When Ta3Cr8Ga [P3m1, trigonal] is calculated with r2SCAN meta-GGA, the mean Bader charge (Ta) is 0.72 e, the mean Bader charge (Cr) is -0.25 e and the mean Bader charge (Ga) is -0.17 e.